SCAN+rVV10 gives SrIr2Si2 (P4/nmm, no. 129) a near-Fermi-level density of states (DOS, window half-width ≈ 0.2 eV) of 0.433 states/eV per atom.
r²SCAN+D3(BJ) gives an ultrathin sheet of ScIBr (P21/m, no. 11) (1L nanosheet) a mean nearest-neighbour distance of 2.798 Å, a separation of the outermost nuclei along the surface normal of 3.798 Å, a unit-cell parameter a of 3.895 Å and a b-axis lattice constant of 6.664 Å.